First-principles data

Task: estimate the PBEsol ΔSCF on r2SCAN+rVV10 geometries result for a surface Ti atom (bonded to 5 N, and to O of the adsorbate; 0.1 Å below the adsorbate-free surface's top heavy atom; one of 4 alike) beside intact adsorbed Mo(CO)6 on bare TiN(100) surface (areal coverage of 0.86 per square nanometer) (remark: its lab check passed, but had no case like this; its calibration, in a metal, may not carry over).
Answer: core-level Ti 2p3/2 binding energy (from the Fermi level, calibrated to one measured line) 454.92 eV

Task: estimate the rev-vdW-DF2//r2SCAN+rVV10 result for the reaction ZnEt* → Zn* + Et* (further dissociation; following ZnEt2 → ZnEt* + Et*; the grafted Zn is bonded to three Ru of the surface) on pristine Ru(0001) surface (1.01 nm² surface cell) (remark: not checked against measurements).
Answer: activation barrier 0.45 eV and reverse barrier 0.52 eV

Q: What does rev-vdW-DF2 on r2SCAN+rVV10 geometries give for the reaction Si-O + H2O → Si-OH + H-O of one molecule with one Si-O bond in amorphous SiO2 of low density (lowest found in a search over such bonds) (remark: barely checked against measurements; the glass is a bond-switching model; probably about 0.2 eV too low, to judge by coupled cluster on molecules)?
A: The transition-state energy (relative to the free gas and the empty glass) is 0.44 eV.

Q: What does r2SCAN+rVV10 give for Ca-substituted polar orthorhombic Hf0.5Zr0.5O2 with Ca on 3.12% of cation sites and 1.56% of the O sites vacant to compensate it ((001) thin film under -1% biaxial strain, one quasirandom Zr16Hf15CaO63 supercell)?
A: The volume per cation site is 33.23 Å³, the mean polar displacement of the anions from their fluorite sites is 0.282 Å and the mean in-plane stress (positive if tensile) is -4.7 GPa.

Task: estimate the DFT-LDA result for wurtzite Zn0.67Mg0.33O with La on 8.33% of the cation sites and compensating vacancies on 4.17% of the cation sites (stress-free, one quasi-random Zn26Mg16La4O48 cell) (remark: not checked against measurements).
Answer: static permittivity perpendicular to c (at fixed strain) 10.65 and static permittivity along c (at fixed strain) 11.64

Task: estimate the DFT-LDA result for cubic rocksalt (B1) Al0.75Sc0.25N doped with zirconium on 12.5% of the cation sites, charge-balanced by vacancies on 4.17% of the cation sites (no applied stress, one SQS realization with cell contents Al28Sc12Zr6N48) (remark: the same calculation in r2SCAN+rVV10 missed its lab check).
Answer: energy relative to the wurtzite phase -17.8 meV per formula unit

Q: What does r²SCAN give for interstitial Cr in rhombohedral BaTiO3 [R3m] (remark: a lower state may be missing)?
A: The local moment on the Cr atom (charge +4, in its PAW sphere) is 1.69 μB, the local moment on the Cr atom (charge +3, in its PAW sphere) is 2.43 μB and the local moment on the Cr atom (charge +2, in its PAW sphere) is 3.10 μB.

Q: What does PBE0-D3(BJ) on r2SCAN+rVV10 geometries give for the reaction Si-O + H2O → Si-OH + H-O of one molecule with one Si-O bond in amorphous CaMgSi2O6 (mean over 3 typical bonds) (remark: barely checked against measurements; a learned potential made the glass; probably about 0.2 eV too low, to judge by coupled cluster on molecules; the search is unsure in glasses with a metal; at some sites the attacked bond doesn't fully break; at some sites a higher saddle may lie on the way; at some sites it includes a lasting rearrangement of the glass)?
A: The transition-state energy (relative to the free gas and the empty glass) is 1.22 eV.

Q: What does rev-vdW-DF2 give for the decomposition of surface-bound CHCHC(CHC)CHCH to surface-bound CHCHC(CHC)CHC and hydrogen adatom on Ni(111)?
A: The C-H distance in the transition state (breaking bond) is 1.72 Å, the magnitude of the transition state's imaginary frequency (rigid slab) is 769 cm-1, the net Bader charge on the adsorbate in the transition state is -1.29 e and the zero-point correction to the forward barrier is -0.12 eV.

Q: What does binary-encounter-Bethe (BEB) theory on Hartree-Fock orbitals with an ωB97M-V threshold give for gaseous SiMe3(NMe2) (name: (dimethylamino)trimethylsilane (DMATMS)) (remark: not checked against measurements)?
A: The total electron-impact ionization cross section at 10 eV is 0.367 Å², the total electron-impact ionization cross section at 12 eV is 0.788 Å², the total electron-impact ionization cross section at 15 eV is 2.20 Å², the total electron-impact ionization cross section at 20 eV is 6.63 Å², the total electron-impact ionization cross section at 30 eV is 13.2 Å² and the total electron-impact ionization cross section at 50 eV is 18.6 Å².

Q: What does DFT-LDA give for tetragonal (P42/nmc) HfO2 (clamped to the polar phase's (011) plane at +3% biaxial strain, in its own lowest orientation) (remark: not checked against measurements; the tetragonal cell is distorted, and is tetragonal only on average)?
A: The mean optical permittivity is 5.09.

Q: What does r2SCAN+rVV10 give for polar orthorhombic (Pca21) HfO2 with Ti on 12.5% of the cation sites ((001) film at -2% biaxial strain, one quasi-random Hf28Ti4O64 cell)?
A: The density is 10.192 g/cm³ and the effective polar phonon frequency is 319 cm-1.